According to r2SCAN meta-GGA, a Ga atom (with a share of the trapped electrons; neighbours O at 1.87, 1.94 and 1.98 Å; nearest metal Ga at 2.43 Å; 1.41 Å from the defect) at an O vacancy (charge 0; the missing O was bonded to 3 Ga; nearest metals Ga at 1.4 Å, Ga at 1.6 Å, Ga at 2.3 Å, Ga at 3.1 Å and Ga at 3.6 Å) in amorphous Ga2O3 (remark: a learned potential made the glass) has a gain ΔNs in sphere-integrated s-state occupation, referenced to the same atom in the defect-free system of 0.13.
According to r2SCAN meta-GGA, a Ga atom (with a share of the trapped electrons; neighbours O at 1.91, 1.92 and 1.95 Å; nearest metal In at 2.82 Å; 2.52 Å from the defect) at an O vacancy holding one H (charge -1; as H on metal; the missing O was bonded to 2 In, 1 Ga and 1 Zn; nearest metals Zn at 2.0 Å, In at 2.2 Å, In at 2.3 Å, Ga at 2.5 Å and Ga at 3.3 Å) in amorphous In-Ga-Zn-O (In:Ga:Zn = 4:1:1) (remark: a learned potential made the glass; it may ionize in a larger cell; metals trap two of the electrons, and in HSE06 such forms are almost never as stable as charge +1) has a gain ΔNs in sphere-integrated s-state occupation, referenced to the same atom in the defect-free system of 0.09.
At the r2SCAN meta-GGA level, an In atom (with a share of the trapped electrons; neighbours O at 2.19, 2.20, 2.25, 2.33 and 2.50 Å; nearest metal In at 2.95 Å; 2.49 Å from the defect) at an O vacancy holding one H (charge -1; as H on metal; the missing O was bonded to 1 In, 1 Ga and 1 Zn; nearest metals In at 1.9 Å, Ga at 2.0 Å, Zn at 2.4 Å, In at 2.5 Å and Ga at 3.0 Å) in amorphous In-Ga-Zn-O (In:Ga:Zn = 3:2:1) (remark: a learned potential made the glass; it may ionize in a larger cell; metals trap two of the electrons, and in HSE06 such forms are almost never as stable as charge +1; includes a lasting rearrangement of the glass) shows a gain ΔNs in sphere-integrated s-state occupation, referenced to the same atom in the defect-free system of 0.08.
At the r2SCAN meta-GGA level, a Zn atom (with a share of the trapped electrons; neighbours O at 1.95 and 2.13 Å; H at 1.64 Å; nearest metal Zn at 2.40 Å; 1.6 Å from the defect) at an O vacancy holding one H (charge -1; as H on metal; the missing O was bonded to 1 Ga and 3 Zn; nearest metals Zn at 1.6 Å, Zn at 2.2 Å, Zn at 2.2 Å, Ga at 2.3 Å and Zn at 3.3 Å) in amorphous Ga-Zn oxide (Ga:Zn = 1:5) (remark: a learned potential made the glass; it may ionize in a larger cell; metals trap two of the electrons, and in HSE06 such forms are almost never as stable as charge +1) shows a gain ΔNs in sphere-integrated s-state occupation, referenced to the same atom in the defect-free system of 0.10.
According to r2SCAN meta-GGA, a Ga atom (with a share of the trapped electrons; neighbours O at 1.97, 1.97, 2.04 and 2.08 Å; nearest metal Ga at 2.44 Å; 2.24 Å from the defect) at interstitial H (charge -1; as a hydroxyl; nearest metals Ga at 2.2 Å, Zn at 2.5 Å, Ga at 2.5 Å, Ga at 2.7 Å and Ga at 3.1 Å) in Ga-Zn-O in the amorphous phase (Ga:Zn at. ratio 5:1) (remark: a learned potential made the glass; metals trap two of the electrons; includes a lasting rearrangement of the glass) has a gain ΔNs in sphere-integrated s-state occupation, referenced to the same atom in the defect-free system of 0.06.
At the r2SCAN meta-GGA level, a Zn atom (with a share of the trapped electrons; neighbours O at 1.95, 2.06 and 2.10 Å; nearest metal Zn at 2.42 Å; 2.85 Å from the defect) at interstitial H (charge -1; as a hydroxyl; nearest metals Zn at 2.6 Å, Zn at 2.7 Å, Zn at 2.9 Å, Ga at 3.0 Å and In at 3.2 Å) in amorphous In-Ga-Zn-O (In:Ga:Zn = 1:3:6) (remark: a learned potential made the glass; it may ionize in a larger cell; metals trap two of the electrons, and in HSE06 such forms are almost never as stable as charge +1) shows a gain ΔNs in sphere-integrated s-state occupation, referenced to the same atom in the defect-free system of 0.08.
At the r2SCAN meta-GGA level, a Ga atom (with a share of the trapped electrons; neighbours O at 1.89, 1.91 and 1.94 Å; nearest metal Ga at 2.41 Å; 4.45 Å from the defect) at interstitial H (charge -1; as a hydroxyl; nearest metals Ga at 2.3 Å, Ga at 2.5 Å, Ga at 2.6 Å, Ga at 2.7 Å and Ga at 2.7 Å) in amorphous In-Ga oxide (In:Ga = 1:5) (remark: a learned potential made the glass; metals trap two of the electrons, and in HSE06 such forms are almost never as stable as charge +1; includes a lasting rearrangement of the glass) shows a gain ΔNs in sphere-integrated s-state occupation, referenced to the same atom in the defect-free system of 0.08.
According to r2SCAN meta-GGA, an In atom (with a share of the trapped electrons; neighbours O at 2.10, 2.29, 2.37 and 2.45 Å; H at 2.22 Å; nearest metal Ga at 2.71 Å; 1.76 Å from the defect) at an O vacancy with one H 2.8 Å away (charge -1; as H on metal; the missing O was bonded to 2 In and 2 Ga; the metals nearest to the vacant site are In at 1.8 Å, Ga at 1.9 Å, In at 2.2 Å, Ga at 2.5 Å and Ga at 3.6 Å) in amorphous In-Ga oxide (In:Ga = 2:1) (remark: a learned potential made the glass; metals trap two of the electrons, and in HSE06 such forms are almost never as stable as charge +1; includes a lasting rearrangement of the glass) has a gain ΔNs in sphere-integrated s-state occupation, referenced to the same atom in the defect-free system of 0.14.